Calculated properties

BrTe<sub>2</sub>ThTl (P2<sub>1</sub>/m, no. 11), (010) surface plane, 6.7 Å thick layer; r²SCAN; mean distance to the nearest neighbour: 2.971 Å; distance between the film's outermost nuclei: 8.752 Å; shortest distance between two atoms: 2.746 Å
B<sub>2</sub>NP (Pmc2<sub>1</sub>, no. 26), (110) surface plane, 10.0 Å thick layer; HSE06; mean distance to the nearest neighbour: 1.631 Å; distance between the film's outermost nuclei: 8.847 Å; shortest distance between two atoms: 1.411 Å
intermetallic TaRh<sub>2</sub>, (001) surface slab, ~12 Å thick, outermost Rh replaced by Co; PBEsol; mean distance to the nearest neighbour: 2.524 Å; height between the outermost atoms: 10.46 Å; distance from a replaced site to the nearest atom of the rest of the film: 2.324 Å
ordered Hf<sub>0.8</sub>Ti<sub>0.2</sub>Zn (P4/mmm, no. 123), (101) surface plane, 9.5 Å thick layer; r²SCAN; mean distance to the nearest neighbour: 2.766 Å; distance between the film's outermost nuclei: 8.923 Å; shortest distance between two atoms: 2.675 Å
intermetallic CaCu<sub>4</sub>Zn<sub>4</sub> (I4/m, no. 87), (101) surface plane, 11.4 Å thick layer; r²SCAN; mean distance to the nearest neighbour: 2.469 Å; distance between the film's outermost nuclei: 10.21 Å; shortest distance between two atoms: 2.341 Å
intermetallic Co<sub>2</sub>Ni<sub>2</sub>Cu<sub>3</sub> (R-3m, no. 166), (0001) surface plane, 14.3 Å thick layer; r²SCAN; mean distance to the nearest neighbour: 2.459 Å; distance between the film's outermost nuclei: 12.37 Å; shortest distance between two atoms: 2.442 Å
intermetallic Nb<sub>2</sub>Cu (P4/nmm, no. 129), (001) surface plane, 9.0 Å thick layer; r²SCAN; mean distance to the nearest neighbour: 2.666 Å; distance between the film's outermost nuclei: 7.000 Å; shortest distance between two atoms: 2.603 Å
ordered In<sub>0.4</sub>Al<sub>0.6</sub>P<sub>0.4</sub>As<sub>0.6</sub> (Imm2, no. 44), (100) surface plane, 8.1 Å thick layer; HSE06; mean distance to the nearest neighbour: 2.436 Å; distance between the film's outermost nuclei: 6.958 Å; shortest distance between two atoms: 2.328 Å
manganese aluminum silicide (Mn<sub>2</sub>AlSi) (I4/mmm, no. 139), (100) surface plane, 5.6 Å thick layer; r²SCAN; mean distance to the nearest neighbour: 2.549 Å; distance between the film's outermost nuclei: 4.091 Å; shortest distance between two atoms: 2.512 Å
intermetallic V<sub>5</sub>Co<sub>8</sub> (R-3m, no. 166), (10-11) surface plane, 3.9 Å thick layer; PBEsol; mean distance to the nearest neighbour: 2.285 Å; distance between the film's outermost nuclei: 3.107 Å; shortest distance between two atoms: 2.229 Å
Cs<sub>2</sub>GeI<sub>4</sub> (I4/mmm, no. 139), (100) surface plane, 5.8 Å thick layer; HSE06; mean distance to the nearest neighbour: 3.162 Å; distance between the film's outermost nuclei: 3.490 Å; shortest distance between two atoms: 2.785 Å
intermetallic Pt<sub>5</sub>Cu<sub>7</sub> (C2/m, no. 12), (010) surface plane, 12.1 Å thick layer; r²SCAN; mean distance to the nearest neighbour: 2.568 Å; distance between the film's outermost nuclei: 10.68 Å; shortest distance between two atoms: 2.513 Å
ordered Ta<sub>0.5</sub>Nb<sub>0.5</sub>W<sub>0.5</sub>Mo<sub>0.5</sub> (P4mm, no. 99), (110) surface plane, 6.8 Å thick layer; r²SCAN; mean distance to the nearest neighbour: 2.754 Å; distance between the film's outermost nuclei: 4.536 Å; shortest distance between two atoms: 2.740 Å
intermetallic Ca<sub>4</sub>Pt<sub>2</sub>Pd, (0001) surface slab, around 8 Å in thickness, indices relative to the ordered structure's axes, outermost Ca exchanged for Sr; PBEsol; mean distance to the nearest neighbour: 2.974 Å; height between the outermost atoms: 6.449 Å; distance from a replaced site to the nearest atom of the rest of the film: 3.101 Å
CsCNSe (Pnma), (100) surface, 8.1 Å film; HSE06; mean distance to the nearest neighbour: 1.838 Å; distance between the film's outermost nuclei: 7.774 Å; shortest distance between two atoms: 1.173 Å
MnNiSn (F-43m), (110) surface, 8.2 Å film; r²SCAN; mean distance to the nearest neighbour: 2.485 Å; distance between the film's outermost nuclei: 6.309 Å; shortest distance between two atoms: 2.455 Å
intermetallic Sc<sub>2</sub>TiZn<sub>6</sub> (P6/mmm, no. 191), (10-10) surface plane, 19.2 Å thick layer; r²SCAN; mean distance to the nearest neighbour: 2.604 Å; distance between the film's outermost nuclei: 17.14 Å; shortest distance between two atoms: 2.444 Å
As<sub>2</sub>Ga<sub>2</sub>InSb (Imm2, no. 44), (100) surface plane, 8.4 Å thick layer; r²SCAN; mean distance to the nearest neighbour: 2.510 Å; distance between the film's outermost nuclei: 7.220 Å; shortest distance between two atoms: 2.427 Å
Cu2ZnSiO4 (C2/m), (010) surface, 5.6 Å film; HSE06; mean distance to the nearest neighbour: 1.748 Å; distance between the film's outermost nuclei: 5.743 Å; shortest distance between two atoms: 1.648 Å
intermetallic YSc<sub>4</sub>Pd<sub>5</sub> (P4/mmm, no. 123), (110) surface plane, 7.0 Å thick layer; r²SCAN; mean distance to the nearest neighbour: 2.758 Å; distance between the film's outermost nuclei: 5.116 Å; shortest distance between two atoms: 2.666 Å
intermetallic TaNbCo (Fmmm, no. 69), (110) surface plane, 4.3 Å thick layer; r²SCAN; mean distance to the nearest neighbour: 2.412 Å; distance between the film's outermost nuclei: 2.956 Å; shortest distance between two atoms: 2.362 Å
intermetallic V<sub>2</sub>MoRu<sub>3</sub> (P4/mmm, no. 123), (110) surface plane, 8.2 Å thick layer; PBEsol; mean distance to the nearest neighbour: 2.474 Å; distance between the film's outermost nuclei: 6.454 Å; shortest distance between two atoms: 2.342 Å
Pb3Se2Te (P2/m), (110) surface, 3.8 Å film; HSE06; mean distance to the nearest neighbour: 2.821 Å; distance between the film's outermost nuclei: 3.131 Å; shortest distance between two atoms: 2.675 Å
Cd<sub>4</sub>S<sub>4</sub>SeSn (R3m, no. 160), (11-20) surface plane, 5.8 Å thick layer; r²SCAN; mean distance to the nearest neighbour: 2.575 Å; distance between the film's outermost nuclei: 4.429 Å; shortest distance between two atoms: 2.498 Å